Simulation summary

According to r²SCAN, antimony at the zinc position (SbZn) in ordered Cd0.5Zn0.5Se0.75Te0.25 (C2, no. 5) (1 in 8) has an a of 13.48 angstrom, a unit-cell parameter b of 6.072 angstrom, a unit-cell parameter c of 6.047 angstrom, an average bond length at the dopant site (4 nearest neighbors) of 2.892 angstrom and a volume change per atom of 2.422 %.
At the r²SCAN level, Pb5Se6Sn (P-3m1, no. 164) shows an a of 4.350 angstrom and a unit-cell parameter c of 21.34 angstrom.
At the r²SCAN level, copper at the rhodium position (CuRh) in Ir2MoRh (Cmcm, no. 63) (1 in 8) shows an a of 5.491 angstrom, a unit-cell parameter b of 9.468 angstrom, a unit-cell parameter c of 4.374 angstrom, an average bond length at the dopant site (12 nearest neighbors) of 2.714 angstrom and a volume change per atom of -0.277 %.
At the PBEsol level, lithium at the nickel position (LiNi) in Co3Fe2NiPt2 (C2, no. 5) (1 in 4) shows an a of 5.163 angstrom, a unit-cell parameter b of 5.166 angstrom, a unit-cell parameter c of 7.620 angstrom, an average bond length at the dopant site (12 nearest neighbors) of 2.587 angstrom and a volume change per atom of 0.159 %.
At the HSE06 level, Cs2SnBr4I2 (I4/mmm) shows an a of 8.171 angstrom, a unit-cell parameter c of 11.22 angstrom, a crystal density of 4.246 g/cm³, an avg. NN distance rNN of 2.991 angstrom and a min. internuclear distance of 2.634 angstrom.
According to r²SCAN, As2BaCdCs2 (P-4m2, no. 115) has an a of 5.191 angstrom, a unit-cell parameter c of 8.533 angstrom, a crystal density of 4.805 g/cm³, an avg. NN distance rNN of 3.323 angstrom and a Ba–neighbour distance averaged over the 4 closest atoms of 3.106 angstrom.
According to r²SCAN, titanium at the manganese position (TiMn) in Cu3Au-type MnNi3 (1 in 8) has an a of 3.552 angstrom, an average bond length at the dopant site (12 nearest neighbors) of 2.516 angstrom and a volume change per atom of 0.387 %.
According to r²SCAN, Pd substituting for Pt (9-fold site) in HfPt2NiSi4 (Pm) (1 in 8) has an a of 5.434 angstrom, a unit-cell parameter b of 3.711 angstrom, a unit-cell parameter c of 5.912 angstrom, an average bond length at the dopant site (9 nearest neighbors) of 2.650 angstrom and a volume change per atom of -0.144 %.
According to r²SCAN, germanium at the oxygen position (GeO) (next to 1 Zr) in K2NiF4-type Ba2O4Zr (1 in 20) has an a of 4.217 angstrom, a unit-cell parameter c of 13.90 angstrom, an average nearest-neighbor distance at the doped site of 2.809 angstrom and a volume change per atom of 4.229 %.
At the r²SCAN level, In11La3Pd (P4/mmm, no. 123) shows an a of 4.768 angstrom and a unit-cell parameter c of 17.13 angstrom.
According to r²SCAN, LaPd6Si4 (P-6m2, no. 187) has an a of 7.077 angstrom and a unit-cell parameter c of 3.997 angstrom.
According to r²SCAN, CuSbSn (P3m1, no. 156) has an a of 4.146 angstrom and a unit-cell parameter c of 4.820 angstrom.